C20H19F in P-1 was studied in r2SCAN+rVV10, where its electron effective mass along a direction 15° from [111] equals 1.4 m_e, its electron effective mass along a equals 1.8 m_e and its electron effective mass along a direction 14° from [01−1] equals 17 m_e.
Within r2SCAN+rVV10, Li<sub>4</sub>NpTe<sub>8</sub>Y<sub>3</sub> in R-3m, no. 166 is found to have a Te 5p electron count per atom (filled states) of 4.8 and a DOS-weighted average of E − E<sub>VBM</sub> over occupied Te 5p states of -2.46 eV.
Within r2SCAN, AuCu<sub>4</sub>Ti in F-43m, no. 216 is found to have a modulus of rigidity of 74.3 GPa, a modulus of elasticity in tension of 194 GPa, a lateral contraction ratio ν of 0.31, a D<sub>calc</sub> of 10.6 g/cm³, a K of 169 GPa and an A^U of 0.05.
Within r2SCAN shifted to the HSE06 gap, CaF<sub>9</sub>Rb<sub>3</sub>Zn<sub>2</sub> in P-3m1, no. 164 is found to have a direct optical absorption onset E<sub>onset</sub> at 1 μm⁻¹ of 7.97 eV, a calculated absorption onset relative to the band gap of 0.62 eV, a direct optical absorption onset E<sub>onset</sub> at 10 μm⁻¹ of 8.90 eV, a coefficient of direct absorption for 589 nm light of 0.00 per μm and an ideal solar cell efficiency for a 0.5 μm thick absorber with direct absorption only of 0.0 %.